initially clean monoclinic ZrO2(-111) with 3.0 O per nm² each replaced by 2 Br, 1.33 nm² cell by r²SCAN+rVV10 → mean Bader charge (added Br bonded to 2 Zr) -0.63 e, mean Br-Zr bond length (added Br bonded to 2 Zr) 2.803 Å
initially bare m-HfO2(-111) after adsorption of 10.7 HCl/nm², 1.31 nm² cell by r²SCAN+rVV10 (remark: a rebuilt layer, which a real surface needn't reach) → mean Bader charge (added Cl bonded to 1 Hf) -0.66 e, mean Cl-Hf bond length (added Cl bonded to 1 Hf) 2.456 Å